First-principles data

- ordered In0.8Ga0.2N (#44), (100) facet, 6.9-Å-thick slab: HSEsol (remark: doubtful: it includes the strain energy of another functional's geometry) surface energy γ 1.57 J m⁻²